Q: What does DFT (PBE) give for Na4ZrCO6 [C2] (-1.5% biaxial strain in the (010) plane)?
A: The lattice constant a is 10.97 Å, the unit-cell edge length b is 6.128 Å, the unit cell dimension c is 6.210 Å, the mass density is 2.768 g cm⁻³, the mean nearest-neighbor separation is 1.826 Å and the shortest bond length from Na to its first coordination sphere is 2.212 Å.